Simulation summary

Q: What does optB86b-vdW give for NbVW in I4mm (on the lattice of VCrW)?
A: The calculated energy band gap is 0.00 eV.

Task: estimate the PBEsol+DMFT result for Ti2S in P6_3/mmc, #194.
Answer: maximum PM-phase persistent d-shell moment 0.103 Bohr magnetons, maximum equal-time d-shell moment 1.616 Bohr magnetons and mass enhancement factor 1.201

Q: What does GGA-PBEsol give for Zr3N4 in C2/m?
A: The calculated minimum vertical band gap is 0.787 eV.
In experiments on Zr3N4 (cubic (c-Zr3N4), I-43d), the band gap is 1.6 eV.

Q: What does r²SCAN give for Na2SnGeCl6 in R3 (-0.5% uniaxial strain along [1-100]) (remark: doubtful: two programs disagree under PBEsol)?
A: The lattice parameter c is 19.69 Å.

Task: estimate the MACE-MPA-0 (machine-learned potential) result for Ca6Al2C in C2/m (remark: without LO-TO splitting).
Answer: highest-frequency Γ mode without LO–TO splitting 366 cm^-1

Task: estimate the GGA-PBEsol result for PbCuLa in P6_3mc, #186 (on the lattice of LaAgPb) (remark: without LO-TO splitting).
Answer: highest-frequency Γ mode without LO–TO splitting 129 cm^-1

Q: What does M11 give for AlCuTe2 in I-42d, #122 (-0.8% biaxial strain in the (001) plane)?
A: The calculated energy band gap is 6.56 eV.
As measured, unstrained AlCuTe2 (chalcopyrite, I-42d) has a band gap of 2.06 eV (300 K).

Q: What does r²SCAN give for SrCaZn2Cl8 in I-4 (+5.4% shear strain between [001] and [110])?
A: The total (electronic + ionic) dielectric constant is 8.9.

Q: What does r²SCAN give for AuAg2Ti in Fmmm, #69?
A: The volume per atom is 17.1 Å³ per atom.

Q: What does LDA give for greenockite (CdS) (-1% uniaxial strain along [1-100])?
A: The calculated minimum vertical band gap is 0.823 eV.
As measured, unstrained CdS (P63mc) has a band gap of 2.42 eV (bulk).

Task: estimate the r²SCAN result for IrGe in P4/nmm, #129 (on the lattice of NiGe).
Answer: average nearest-neighbour interatomic distance 2.338 Å and mean Ir-site bond distance (CN = 10) 2.601 Å

Q: What does GGA-PBEsol give for CoFeSrSi2 in I-4m2, #119 (+0.75% biaxial strain in the (001) plane)?
A: The density of states within about 0.2 eV of the Fermi energy is 0.601 states/eV per atom, the strain-induced change in total energy is 1.323 meV/atom and the half-trace of the in-plane stress tensor (compression negative) is 1.790 GPa.

Task: estimate the r²SCAN result for KNaYScSe4 in P2/m.
Answer: mean Se-site bond distance (CN = 6) 2.992 Å

Q: What does HISS+SOC give for LuAg3Br6 in R3, #146 (on the lattice of Na3LuBr6)?
A: The calculated minimum vertical band gap is 3.966 eV.

Q: What does r²SCAN give for Rb2CaThO4 in P2/m (+1.2% biaxial strain in the (010) plane)?
A: The maximum distance from Th to its first-shell neighbors is 2.383 Å and the strain along the (010) plane normal is -0.584 %.

Q: What does r²SCAN give for Ga2AuAgSe4 in I-4, #82?
A: The calculated energy band gap is 0.23 eV.

Task: estimate the PBEsol+DMFT result for CrAu8 in I4/mmm.
Answer: maximum PM-phase persistent d-shell moment 4.480 Bohr magnetons and maximum equal-time d-shell moment 4.542 Bohr magnetons

Q: What does r²SCAN+rVV10 give for AlIn4P4Sb in Imm2, #44?
A: The volume per atom is 26.0 Å³ per atom.

Task: estimate the r²SCAN result for Y6BiO12 in R-3 (-3% biaxial strain in the (11-20) plane) (remark: without LO-TO splitting).
Answer: highest-frequency Γ mode without LO–TO splitting 670 cm^-1

Q: What does GGA-PBEsol give for Ag2MgSiS4 in Pmn2_1, #31?
A: The density ρ is 3.911 g/cm^3, the average nearest-neighbour interatomic distance is 2.257 Å, the unit-cell edge length a is 7.567 Å, the length of lattice vector b is 6.870 Å, the lattice parameter c is 6.474 Å and the mean shortest distance from S to any other atom is 2.140 Å.

Q: What does HSE give for Al3AuAgSr in P6_3/mmc, #194?
A: The density of states within about 0.4 eV of the Fermi energy is 0.251 states/eV per atom, the isotropic shear modulus μ (Hill approximation) is 47.84 GPa, the Young's modulus E in the Hill approximation is 119.2 GPa, the highest Gamma-point phonon wavenumber of the calculated cell is 359.5 cm^-1, the mixing energy relative to SrAg2Al3 and SrAu2Al3 in the P6/mmm structure is 0.124 meV/atom and the Poisson's ratio (Hill) is 0.246.

Task: estimate the GGA-PBEsol result for MgCdHg4Te6 in P3m1.
Answer: elastic stiffness c44 11.28 GPa, Poisson's ratio (Hill) 0.354, polycrystalline longitudinal sound velocity 2.907 km/s, polycrystalline shear wave velocity 1.383 km/s and Debye temperature (elastic) 142.6 K

Q: What does LDA give for ZnAsI in Cmcm, #63 (remark: without LO-TO splitting)?
A: The highest-frequency Γ mode without LO–TO splitting is 284 cm^-1.

Task: estimate the GGA-PBEsol result for Zn4CdSeTe4 in R3m, #160.
Answer: lowest optical phonon frequency at Γ (imaginary shown as negative) 25.65 cm^-1

Task: estimate the PET-OMat-S (machine-learned potential) result for LiSrAs in P-6m2, #187.
Answer: lowest optical phonon frequency at Γ (imaginary shown as negative) 83.47 cm^-1

Task: estimate the r²SCAN result for LaNbO4 in P2/c.
Answer: total (electronic + ionic) dielectric constant 17.6
Experiment gives LaNbO4 (C2/c) a static permittivity of 20 (ceramic, at microwave frequency).

Task: estimate the r²SCAN result for GeSi2C2Sn in P3m1, #156 (+3.6% shear strain between [1-100] and [11-20]).
Answer: electron-phonon resistivity at 300 K 50.1 uOhm cm

Task: estimate the r²SCAN result for SrBa3 in Pm-3m, #221.
Answer: density of states within about 0.2 eV of the Fermi energy 1.519 states/eV per atom and mean carrier speed at the Fermi energy 1.871 10⁵ m/s

Q: What does GGA-PBEsol give for ZnAl2SnN4 in I-4?
A: The elastic stiffness c13 is 140.5 GPa, the elastic stiffness c33 is 240.3 GPa, the elastic stiffness c44 is 134.9 GPa, the Poisson's ratio (Hill) is 0.278, the polycrystalline longitudinal sound velocity is 7.595 km/s and the polycrystalline shear wave velocity is 4.212 km/s.

Q: What does SOGGA give for Ga5N2As3 in R3m, #160 (at 12 GPa)?
A: The calculated energy band gap is 0.00 eV.

Q: What does PET-OMAD-S (machine-learned potential) give for LaYGaZn in F-43m?
A: The volume per atom is 23.5 Å³ per atom.

Q: What does PET-OMat-S (machine-learned potential) give for Ni5GeSn in P4/mmm, #123?
A: The elastic stiffness c44 is 80.40 GPa, the Poisson's ratio (Hill) is 0.329, the polycrystalline longitudinal sound velocity is 5.131 km/s, the polycrystalline shear wave velocity is 2.589 km/s and the Debye temperature (elastic) is 364.4 K.